First-principles data

monoclinic Pd₂Sb [Cc, No. 9] | DFT (LDA) | density of electronic states g(E) within roughly 0.4 eV on either side of the Fermi level: 0.314 states/eV per atom
hexagonal Zr₃Ti₃GaSb₂ [P6̄2m, No. 189], neutral Ti on the Sb site (Ti_Sb), supercell size: 27 atoms | DFT (r2SCAN) | density of electronic states g(E) within roughly 0.4 eV on either side of the Fermi level: 0.738 states/eV per atom
D019 Ti₃Sn, substitutional Pt on the Sn site (Pt_Sn), x_Pt = 5.56% | r2SCAN+SOC (remark: doubtful: the average over energy may be far from the value at the Fermi level itself, and can even change the other way) | density of electronic states g(E) within roughly 0.4 eV on either side of the Fermi level: 1.095 states/eV per atom
FeCo6Ni2 [C2/m] | DFT (PBEsol) | density of electronic states g(E) within roughly 0.4 eV on either side of the Fermi level: 1.084 states/eV per atom | electron spin polarization in an energy window around EF: -55.86 % | highest spin magnetic moment among all atomic sites: 2.520 μ_B
orthorhombic Sc₄Li₂Al₃Ga [Amm2, No. 38] | DFT (PBEsol) | density of electronic states g(E) within roughly 0.4 eV on either side of the Fermi level: 0.752 states/eV per atom | largest normal-mode wavenumber at the simulation cell's Brillouin-zone center: 443.9 1/cm | enthalpy of mixing ΔH_mix from the P4/mbm end members Sc₂LiGa₂ and Sc₂LiAl₂: 0.913 meV per atom
tetragonal Hf₂CoAl₈ [P4/mmm, No. 123], neutral missing Al atom (v_Al) (site 3 of 3), supercell size: 33 atoms | HSE12 | density of electronic states g(E) within roughly 0.4 eV on either side of the Fermi level: 0.272 states/eV per atom
cubic Cu₃PSe₄ [P4̄3m, No. 215], substitutional I on the Se site (I_Se), substitution level 1/16 | rVV10 | density of electronic states g(E) within roughly 0.4 eV on either side of the Fermi level: 0.403 states/eV per atom
tetragonal La₂Pd₃AgGe₄ [P4̄m2, No. 115], neutral Ge on the Pd site (Ge_Pd) (5-fold site), supercell size: 30 atoms | mTASK | density of electronic states g(E) within roughly 0.4 eV on either side of the Fermi level: 0.364 states/eV per atom
tetragonal ScZrTi₂P₂ [I4mm, No. 107], substitutional Cl on the P site (Cl_P) (next to 4 Sc, 4 Ti and 1 Zr), substitution level 1/10 | r2SCAN+SOC | density of electronic states g(E) within roughly 0.4 eV on either side of the Fermi level: 0.615 states/eV per atom
cubic Zr₄Bi₃ [I4̄3d, No. 220], neutral missing Zr atom (v_Zr), supercell size: 28 atoms | DFT (PBEsol) | density of electronic states g(E) within roughly 0.4 eV on either side of the Fermi level: 0.770 states/eV per atom
tetragonal InBi [P4/nmm, No. 129] | vdW-DF3-opt1 | density of electronic states g(E) within roughly 0.4 eV on either side of the Fermi level: 0.318 states/eV per atom
BaMgCu2Si2 [P-3m1] | DFT (r2SCAN) | density of electronic states g(E) within roughly 0.4 eV on either side of the Fermi level: 0.432 states/eV per atom